Computed values

CdHg2Zn2Se5 (R3m) / MACE-MPA-0+D3(BJ) (machine-learned potential) / average volume per atom 26.6 Å^3/atom